| crystal | space group | system | functional | result |
|---|---|---|---|---|
| TiTaRe2Mo2 | Imm2, No. 44 | under 5 GPa pressure | MS-PBEl | calculated bandgap energy 0.00 eV |
| SnTe2 | Pa-3, No. 205 | - | r²SCAN | mass density 5.659 g/cm³; ⟨d_NN⟩ 2.921 Å; length of lattice vector a 7.599 Å; average distance from the Sn site to its 6 nearest neighbors 3.205 Å |